When an F atom (bonded to P; one of 5 alike) of intact adsorbed PF5 on OH-terminated α-cristobalite SiO2(101) bearing 4.9 single Si–OH groups per square nanometer (coverage 0.61 per nm²) is calculated with HSE06 ΔSCF on r²SCAN+rVV10 geometries (remark: its lab check passed, but had no case like this; at best metastable, as a reacted form is lower), the F 1s core-electron binding energy (CEBE) from the adsorbate-free substrate's vacuum level on a scale anchored to one measured line is 693.06 eV. When methoxo(methyl)bis(methylcyclopentadienyl)hafnium adsorbed on a full inhibitor layer of butylphosphonic acid (bound by BuPO3H2 + OH* → PC4H10O3* + H2O; 3.3 per nm²) on amorphous HfO2 with 6.7 OH per nm² (1.19 nm² cell, gas at 10 Pa) is calculated with transition-state theory on optB88-vdW//r²SCAN+rVV10 (remark: not checked against measurements; one patch of a glass that a learned potential made; with estimated vibrations), the log10 θ_mol,eq (fractional, non-reactive) at 250 °C is -4.4. We ran rev-vdW-DF2 on the decomposition of adsorbed Al(N(CH3)2)3I to adsorbed Al(N(CH3)2)2I and adsorbed N(CH3)2 on Al3Ti(110) with Al termination (remark: this method missed its lab check) and found that its activation energy from the adsorbed reactant is 0.42 eV. When Se on Si's site in zinc-blende SiGe [F-43m] (an ordered alloy, net spin 0 μB at charge +2 and 1 μB at charge +1) is calculated with r2SCAN (remark: such barriers missed their lab check, and real ones can be far lower), the classical barrier to hole trapping by the defect in charge state +1, from configuration-coordinate curves is 0.12 eV and the Marcus barrier for valence-band hole capture by the +1 charge state is 0.11 eV. When wurtzite AlN with Mg on 8.33% of the cation sites and Ti on 8.33% of the cation sites (stress-free, one quasi-random Al40Mg4Ti4N48 cell, uniform polarization reversal through the layered hexagonal structure) is calculated with PBEsol (remark: the same calculation in r2SCAN+rVV10 missed its lab check; real films switch at far lower fields), the homogeneous-switching coercive field from the path's steepest slope, forward is 18.3 MV/cm and the intrinsic coercive field from the maximum slope of the switching path, backward is 17.2 MV/cm. When a vanadium atom occupying an indium lattice site in InP (indium monophosphide) (neutral, 2 unpaired electrons, 1e20 defects/cm³, 300 K, relaxation-time approximation) is calculated with HSE06 (partly with r²SCAN force constants) + T-matrix and Boltzmann transport (remark: the same calculation in r2SCAN missed its lab check; leaves out scattering by the defect's spin or reorientation), the vibrational frequency below which modes carry 50% of the phonon heat flux is 1.3 THz and the phonon mean free path Λ corresponding to a normalized cumulative thermal conductivity of 50% is 600 nm. We ran DD-PBE0 on HSE06 geometries on a defect pair of a nitrogen atom occupying a carbon lattice site and fluorine at an interstitial site in 4H-carborundum (4H polytype, charge +1, spin 1/2, on the quasi-cubic site of C, about Cs symmetry, nucleus: C with 4 Si at 1.88 to 1.92 Å, 3.12 Å from the atom with the most spin, mean of 2 alike) (remark: this charge is never the stable one) and found that its A_iso(¹³C) is 3.25 MHz, its axial component b of the carbon-13 hyperfine tensor (A∥ = a + 2b) is 1.62 MHz and its spin-up minus spin-down electron count in the atom's Voronoi cell is 0.012 electrons. When a free pair of neutral sodium and titanium atoms (lowest electronic state found, relative to the separate atoms) is calculated with scalar-relativistic ωB97M-V (remark: not checked against measurements), the pair potential V(r) at r = 2.6 Å is -0.155 eV. When a vacancy of N in wurtzite GaN [P63mc] (net spin 0 μB at charge +3 and 1 μB at charge +2) is calculated with DD-r²SCAN (remark: one charge is never the lowest (negative U); such barriers missed their lab check, and real ones can be far lower), the ΔE_b for e⁻ capture (Marcus), initial charge state +3 is 1.20 eV, the classical barrier to hole trapping by the defect in charge state +2, from configuration-coordinate curves is 0.01 eV and the Marcus barrier for valence-band hole capture by the +2 charge state is 0.01 eV. When randomly placed Ge atoms on Si sites in WSi2 (tungsten silicide) [I4/mmm] (12.2 per 100 lattice sites, or 18% of the Si sites) is calculated with r²SCAN on PBEsol geometries, the rough proportion of the projected density of states (PDOS) at the Fermi energy due to tungsten is 82 %, the rough proportion of the projected density of states (PDOS) at the Fermi energy due to silicon is 13 % and the rough proportion of the projected density of states (PDOS) at the Fermi energy due to germanium is 5 %. We ran RPBE on rescaled r²SCAN geometries on a free-standing 1.73 nm thick (111) film of NiAl (nickel monoaluminide) [Pm-3m] (21 atomic layers, both faces Al-terminated) (remark: not checked against measurements) and found that its energy per atom relative to the bulk crystal at 0 K (excess atoms referenced to Al metal) is 0.121 eV/atom and its 0 K surface excess energy per nominal area with a metallic Al reservoir for off-stoichiometric atoms is 1.38 J/m2. When gaseous Sn(CF3)⁻ (triplet, anion of: (trifluoromethyl)tin) is calculated with ωB97X-D3(BJ), the r(Sn-C) is 2.306 Å. We ran transition-state theory on rev-vdW-DF2//r²SCAN+rVV10 on Mo(CO)6 adsorbed on a full inhibitor layer of butylamine (bound by BuNH2 → C4H11N*; 1.7 per nm²), less one molecule per cell, on amorphous Si3N4 with surface densities of 4.3 NH2 and 4.3 NH per nm² (1.16 nm² cell) (remark: not checked against measurements; one patch of a glass that a learned potential made; the slab has a lower form; with estimated vibrations) and found that its Arrhenius activation energy for molecular desorption (250 °C) is 0.36 eV, its log10 of the rate coefficient for molecular desorption in s⁻¹ at 150 °C is 12.1 and its log10 of the rate coefficient for molecular desorption in s⁻¹ at 250 °C is 13.0. When Si-O bond breaking by H3PO4(aq) in a cluster model of HSQ (SiH2(OSiH3)-OSiH3) (3 further explicit waters, etchant at 1 mol/L, associative path) is calculated with r²SCAN-D4/SMD//B3LYP-D4 (remark: this method missed its lab check), the ΔG‡ at 25 °C (maximum rise in G from the reactants or any prior minimum) is 63.2 kJ mol⁻¹ and the per-bond log10 TST rate (rate in s⁻¹) for 1 M etchant at T = 25 °C is 1.7. We ran HSE06 on an O vacancy in amorphous InGaZnO4 (168-atom sample no. 8, Fermi level at the conduction band minimum, against ½O2) (remark: a learned potential made the glass; not checked against measurements; corrected for the glass's own relaxation; a lower path may be missing) and found that its formation energy of the most stable site plus percolation barrier for migration, charge +2 is 3.66 eV. We ran CCSD(T)//ωB97X-D3(BJ) on gaseous CdI2 (name: cadmium diiodide) (remark: not checked against measurements) and found that its adiabatic ionisation potential (AIP) is 9.45 eV and its electron affinity E(optimized neutral) − E(optimized anion) is 1.62 eV. We ran r²SCAN on r²SCAN+rVV10 geometries on one CO2 molecule in amorphous SiBCN with 8 at.% H (Si28B24N54C8H10 model) (remark: not checked against measurements; the glass is a bond-switching model; for the intact gas, which may also react with the glass; may be too low, as a cell with no path isn't counted; in some cells the gas reacts beyond the saddle) and found that its activation energy for permeation, from the gas phase to the top of the easiest path through the glass (median of 3 cells) is 1.10 eV and its median migration energy E_m of 3 model cells (deepest site to the peak of the lowest-barrier path across the glass) is 1.30 eV. When the reaction Mo((CH3)3CN)2(N(CH3)2)2* → Mo((CH3)3CN)(N(CH3)2)2* + (CH3)3CN* on Mo(110) precovered with 4.6 O per nm² (1.75 nm² cell) is calculated with harmonic transition-state theory on optB88-vdW//rev-vdW-DF2 (remark: the same calculation in rev-vdW-DF2 missed its lab check on clean surfaces' barriers; may be too fast, as any rise to the separated fragments isn't counted), the 200 °C forward rate constant, log10(k/s⁻¹) is 8.1, the 300 °C forward rate constant, log10(k/s⁻¹) is 9.0, the 400 °C forward rate constant, log10(k/s⁻¹) is 9.6 and the log10 γ (reaction probability per gas-phase collision with the surface, no blocking by the layer, 300 °C) is 0.0. We ran DD-PBE0 + transition-state theory with r²SCAN prefactors on an O vacancy holding two H in amorphous In-Zn oxide (In:Zn = 1:2) (mean over sites) (remark: a learned potential made the glass; not checked against measurements; a larger cell would probably lower r2SCAN's barrier at some sites) and found that its log10 rate constant (s⁻¹) for the lowest-barrier conversion of two metal-bound H into one metal-bound H and a hydroxyl, q = 0, T = 100 °C is -1.3, its log10 rate constant (s⁻¹) for the lowest-barrier conversion of two metal-bound H into one metal-bound H and a hydroxyl, q = 0, T = 250 °C is 2.7 and its log10 rate constant (s⁻¹) for the lowest-barrier conversion of two metal-bound H into one metal-bound H and a hydroxyl, q = 0, T = 400 °C is 5.1. When LuPd2Si2 [I4/mmm] (averaged over orientations, single crystal with fully diffuse surfaces) is calculated with PBEsol + a Boltzmann size-effect model (remark: not checked against measurements; its bulk resistivity comes from a calculation that missed its lab check), the square-wire resistivity at 295 K and 5 nm linewidth is 42.9 μΩ·cm, the square-wire resistivity at 295 K and 10 nm linewidth is 30.6 μΩ·cm, the square-wire resistivity at 295 K and 20 nm linewidth is 24.3 μΩ·cm and the square-wire resistivity at 295 K and 50 nm linewidth is 20.7 μΩ·cm. When the reaction RuO4 → RuO3* + O* at a full inhibitor layer of isopropanol (bound by iPrOH → C3H7O* + ½ H2; 5.0 per nm²), less one molecule per cell, on bare (100) face of TiN (1.78 nm² cell, gas at 10 Pa) is calculated with transition-state theory on rev-vdW-DF2//r²SCAN+rVV10 (remark: not checked against measurements; from a constrained structure, not a true saddle; other bonds change too; with estimated vibrations), the log10 of the back-reaction rate constant in s⁻¹ at 250 °C is 10.0. We ran transition-state theory on r²SCAN+rVV10 on the reaction Hf(NMe2)4 → C8H23HfN4* + H* (by C-H scission; Hf(NMe2)4 = tetrakis(dimethylamido)hafnium) on bare WC(0001), ending in W (0.88 nm² cell, gas at 10 Pa) (remark: this method missed its lab check on sticking probabilities; crowded by its periodic images) and found that its log10 of the site-normalized net reaction rate in s⁻¹ at 150 °C, with competing channels neglected is 4.1, its log10 of the site-normalized net reaction rate in s⁻¹ at 250 °C, with competing channels neglected is 4.1, its log10 of the site-normalized net reaction rate in s⁻¹ at 350 °C, with competing channels neglected is 4.0 and its log10 of the site-normalized net reaction rate in s⁻¹ at 450 °C, with competing channels neglected is 4.0. We ran transition-state theory on HSE06-D3(BJ)//r²SCAN+rVV10 on the reaction O-[C3H9Si]* + MoO2Cl2 → O-MoOCl2(O[C3H9Si])* at a full inhibitor layer of (dimethylamino)trimethylsilane (bound by SiMe3(NMe2) + H* → SiC3H9* + C2H7N; 2.7 per nm²) on a-Al2O3 slab with 7.2 surface OH per nm² (1.11 nm² cell, gas at 10 Pa) (remark: not checked against measurements; one patch of a glass that a learned potential made; the slab has a lower form; with estimated vibrations) and found that its log10 of the surface reaction rate constant relative to the adsorbed state, k in s⁻¹, T = 400 °C is 2.1. We ran ωB97X-D3(BJ) on the transition state of the gas-phase oxidative addition Pt(CH3)2(CO) + H2 → PtH2(CH3)2(CO) (triplet path, step 2 of 2) and found that its H···H separation for the bond broken by the reaction is 1.27 Å, its Mayer bond order of the breaking H–H bond is 0.25, its Pt–H distance for the shorter bond formed in the reaction is 1.60 Å, its platinum–hydrogen Mayer bond order for the shorter bond formed during the reaction is 0.65, its Pt–H distance for the longer bond formed in the reaction is 1.63 Å and its Mayer BO of the longer Pt-H bond created by the reaction is 0.66.